| compound | space group | system | theory | M_tot(with vacancy) − M_tot(pristine) [μB] |
|---|---|---|---|---|
| SnGe7Te8 | R3m, No. 160 | neutral Ge vacancy | r2SCAN+rVV10 | 0.00 |